crystal & symmetry & functional & volume per atom [Å3/atom] \\
\hline
Ni2BrCl3 & P1 & r2SCAN+rVV10 & 21.0 \\
monoclinic La-Ru-Al compound La$_2$Ru$_2$Al & C2/c & r2SCAN+SOC & 22.2 \\
trigonal hafnium zirconium sulfide (HfZr$_2$S$_6$) & P-31m & r2SCAN+D3(BJ) & 22.5 \\
orthorhombic strontium lead fluoride (SrPb$_2$F$_6$) & Immm & r2SCAN+rVV10 & 16.7 \\